Computed values

Calculations on the (11-20) surface of TlCdAsBr6 in P312 (3.5 Å film) with HISS+SOC yield a theoretical band gap of 3.03 eV.
Calculations on Se substituting for Te in Ca2TeCl2 in P-3m1 (1 in 6) with hybrid DFT (HSE06) (remark: doubtful: the cells may differ in a second way, such as a distortion that only some of them made, so their differences needn't come from the stated change) yield a theoretical widest gap near the Fermi level of 3.369 eV and a theoretical gap between filled and empty levels of 3.369 eV.
With DFT (r2SCAN), we obtain for the (11-20) surface of PtNi3 in R-3m, no. 166 (film 6.5 angstroms in thickness) a density of states within about 0.2 eV of the Fermi level of 1.128 states/eV per atom, a spin polarisation near the Fermi level of -70.17 % and a largest spin moment on one atom of 0.988 μB.
Calculations on the (11-20) surface of SrUO4 in R-3m, no. 166 (film 5.8 angstroms in thickness) with r2SCAN+D3(BJ)-ATM yield a theoretical smallest direct gap of 2.007 eV.
Calculations on the (101) surface of PdAg4Zn5 in P4/mmm (12.1 Å film) with MACE-MPA-0 (machine-learned potential) yield a surface energy of 0.99 J/m2.
Calculations on Ni7GaAs2 in I4/mmm, no. 139 with PET-OMat-S (machine-learned potential) yield an energy of formation of -0.25 eV/atom.
Experimentally, SiC (R3m) has a band gap of 3.0 eV (15R, indirect). With hybrid DFT (HSE06), we obtain for 15R-SiC in R3m, no. 160 a theoretical widest gap near the Fermi level of 2.853 eV and a theoretical gap between filled and empty levels of 2.853 eV.
Calculations on Bi on the Se site (next to 1 Pt and 2 Sn) in VSn2PtSe8 in P2/m, no. 10 (1/16 substitution) with HSE06+D3(BJ) yield a net spin moment of the cell of 3.467 μB and a largest spin moment on one atom of 1.923 μB.
With DFT (PBEsol), we obtain for Sc2CoAs in Amm2 an elastic Debye temperature of 416.3 K.
With r2SCAN+D3(BJ), we obtain for Hf2ZrSn2S10 in Cm, no. 8 a mean spacing of the layers of 5.924 Å.
Calculations on HfSnSSe3 in Pm, no. 6 with r2SCAN+D3(BJ) yield a lattice constant a of 6.163 Å, a lattice constant b of 3.736 Å, a lattice constant c of 6.612 Å, a density of 6.180 g/cm³, a mean distance to the nearest neighbour of 2.613 Å and a β of the conventional cell of 92.00 °.
Calculations on the (10-10) surface of TaAs in P63/mmc (14.4 Å film) with DFT (PBEsol) yield a work function of 4.48 eV.
Calculations on Pb5SnTe6 in C2/m, no. 12 with WC yield a hole mass (harmonic mean over directions) of 0.107 m_e.
With DFT-LDA, we obtain for the (100) surface of SrNiSiN in P4/nmm, no. 129 (film 7.5 angstroms in thickness) (remark: doubtful: it includes the strain energy of another functional's geometry) a surface energy of 1.43 J/m2.
Calculations on Ca on the Nb site in D022 NbPd3 (1/9 substitution) with DFT (r2SCAN) yield a lattice constant a of 3.924 Å, a lattice constant c of 8.032 Å, a mean distance from the doped site to its 12 nearest neighbours of 2.876 Å and a change in volume per atom of 1.264 %.
With N12, we obtain for Cl on the Se site in Y4AsSe3 in Pm-3m, no. 221 (1/12 substitution) a density of states within about 0.4 eV of the Fermi level of 0.481 states/eV per atom.
Calculations on the (110) surface of Sr2AuSb in Fm-3m, no. 225 (film 5.5 angstroms in thickness) with HISS+SOC yield an ionization energy of 3.30 eV.
With DFT (r2SCAN), we obtain for Au3GaSn in P2_1/m, no. 11 a density of states within about 0.2 eV of the Fermi level of 0.328 states/eV per atom.
Calculations on a neutral vacancy on the Ge sublattice in LaGaGe in P3m1, no. 156 (24 atoms/cell) with DFT-LDA yield a theoretical gap between filled and empty levels of 0.000 eV.
Calculations on the neutral O interstitial in V5B2Ge in I4/mcm, no. 140 (32-atom supercell, elemental reference states) with SOGGA11 (remark: doubtful: it includes the strain energy of another functional's geometry) yield a defect formation energy of -1.68 eV.
Calculations on the (10-11) surface of ZrBr2 in R-3, no. 148 (film 14.5 angstroms in thickness) with DFT (r2SCAN) (remark: doubtful: the cells may differ in a second way, such as a distortion that only some of them made, so their differences needn't come from the stated change) yield a theoretical band gap of 0.45 eV.
With DFT (PBEsol), we obtain for KNaMg2Bi2 in P4mm, no. 99 a lattice constant a of 4.773 Å, a lattice constant c of 8.151 Å, a density of 4.727 g/cm³, a mean distance to the nearest neighbour of 3.145 Å and a mean distance from K to its 9 nearest neighbours of 3.637 Å.
With hybrid DFT (HSE06), we obtain for a (111) film of Y2FeGa6 (≈15-Å-thick layer, indices in the ordered crystal's lattice basis) a density of states within about 0.2 eV of the Fermi level of 0.210 states/eV per atom, a spin polarisation near the Fermi level of 17.59 % and a largest spin moment on one atom of 2.805 μB.
Calculations on RaCaScSbO6 in F-43m with revTPSS (remark: doubtful: the cell and its end members may not have kept one structure) yield an energy of mixing from Ra2ScSbO6 and Ca2ScSbO6 in the Fm-3m structure of 20.14 meV/atom.
With mBEEF, we obtain for a sheet of NpO2F2 in R-3m, no. 166 (1-layer-thick film) an electron affinity of 7.52 eV.
Calculations on CsSnSb in C2/m with r2SCAN+SOC yield a density of states within about 0.2 eV of the Fermi level of 0.105 states/eV per atom.
Calculations on Sn on the Ga site (site 3 of 6) in Ga6PAs5 in Pm, no. 6 (1/12 substitution) with hybrid DFT (HSE06) yield a theoretical widest gap near the Fermi level of 0.984 eV and a theoretical gap between filled and empty levels of 0.000 eV.
With DFT (r2SCAN), we obtain for Zr on the Ti site (10-fold site) in Ti3Bi in C2/c, no. 15 (1/24 substitution) a lattice constant a of 12.02 Å, a lattice constant b of 10.76 Å, a lattice constant c of 5.335 Å, a mean distance from the doped site to its 10 nearest neighbours of 2.797 Å and a change in volume per atom of 0.700 %.
Calculations on Si5CGe4 in I-4, no. 82 with PET-MAD-S 1.6 (machine-learned potential) yield a shear modulus (Hill average) of 65.38 GPa, a Young's modulus (Hill average) of 159.9 GPa, an elastic constant C11 of 170.4 GPa, an elastic constant C12 of 52.84 GPa, an elastic constant C13 of 64.27 GPa and an elastic constant C33 of 161.9 GPa.
Calculations on P substituting for O (next to 2 Al) in Sr3Al2O6 in I4/mmm (1 in 24) with vdW-DF (remark: doubtful: it includes the strain energy of another functional's geometry) yield a substitution energy of 7.48 eV.
With DFT (r2SCAN), we obtain for Pb on the Sn site in Pd7Sn in Fm-3m, no. 225 (1/4 substitution) a lattice constant a of 7.937 Å, a mean distance from the doped site to its 12 nearest neighbours of 2.839 Å and a change in volume per atom of 0.667 %.
With DFT (r2SCAN), we obtain for the (001) surface of VNiGe in Pnma, no. 62 (film 3.5 angstroms in thickness) a work function of 4.38 eV.